We ran r2SCAN+U on Fe3V(PO4)4 [Pm] and found that its formation energy per atom is -2.3 eV atom⁻¹.
When ThTi2O6 [C2/c] (gap: HSE06, wavelength: 589, thickness: 500) is calculated with an independent-particle absorption spectrum (r2SCAN, shifted to HSE06's gap), the theoretical blueshift of the optical absorption onset from the electronic band gap is 0.15 eV, the refractive index at 589 nm is 2.24 and the birefringence value (Δn) at λ = 589 nm is 0.138.